{"compound": "polar Pca2₁ HfO2 containing Er on 6.25% of cation sites together with compensating O-site vacancies on 1.56% of O sites", "system": "clamped to the polar phase's (001) plane at +2% biaxial strain, in its own lowest orientation, one quasi-random Hf30Er2O63 cell", "method": "r2SCAN+rVV10", "average effective coordination number of Er": 6.3, "average bond length of Er [Å]": 2.258, "average effective coordination number of Hf": 6.6, "average bond length of Hf [Å]": 2.136, "average effective coordination number of O": 3.3, "average bond length of O [Å]": 2.140}